DFT results

When MnPd₁₄Bi (space group P4/mmm) is calculated with r²SCAN, the states at the Fermi level per eV per atom of its element (Mn 3d) is 0.11, the states at the Fermi level per eV per atom of its element (Pd 4d) is 1.05, the states at the Fermi level per eV per atom of its element (Bi 6s) is 0.11 and the states at the Fermi level per eV per atom of its element (Bi 6p) is 0.33.

When RbSnSe2S (space group P-1) is calculated with r2SCAN+rVV10, the field gradient Vzz (S) is -11.2 ×10²¹ V/m², the field gradient's asymmetry (S) is 0.98, the quadrupole coupling size (S) is 18.8 MHz and the highest NQR line (S) is 10.8 MHz.

We ran r2SCAN+U on FrCrVF₆ (space group Imma) and found that its states at Fermi level with spin-orbit coupling is 0.16 per eV per atom.

When TaSe2 (space group R-3m) is calculated with r2SCAN+rVV10, the states at the Fermi level per eV per atom of its element (Ta 5d) is 1.18 and the states at the Fermi level per eV per atom of its element (Se 4p) is 0.20.